DFT results

Calculations on Ru2PtIn (I4/mmm) with GGA-PBEsol yield an elastic constant C13 of 204.2 GPa, an elastic constant C33 of 313.3 GPa, an elastic constant C44 of 150.1 GPa, a Drude plasma energy (mean over directions) of 4.587 eV, a Drude plasma energy (in the basal plane) of 4.741 eV and a resistivity times mean free path, ρλ (mean over directions) of 9.312 10⁻¹⁶ Ω m².
Calculations on Mg2AgAlTe4 (I-42m) with r²SCAN yield an elastic constant C13 of 35.80 GPa, an elastic constant C33 of 53.57 GPa, an elastic constant C44 of 20.83 GPa, a Poisson's ratio (Hill average) of 0.338, a longitudinal speed of sound in a polycrystal of 3.730 km/s and a transverse speed of sound in a polycrystal of 1.847 km/s.